DFT results

DD-r2SCANH+SOC run on Hf2ZrS4Se2 (space group Cm) finished: computed smallest direct gap = 2.394 eV